AsK₃Se₄ [Pnma] | r2SCAN+rVV10 | ∂Eg/∂p -1.5 meV/GPa | calculated V(dE_g/dV) 0.03 eV | calculated dE_g^dir/d ln V 0.03 eV | inverse volume compressibility 17.6 GPa
Li₈NbO₆ [P1̄] | r2SCAN | ∂Eg/∂p -12.5 meV/GPa | calculated V(dE_g/dV) 1.30 eV | calculated dE_g^dir/d ln V 0.88 eV | logarithmic volume derivative of the magnetic moment 0.22 | inverse volume compressibility 105 GPa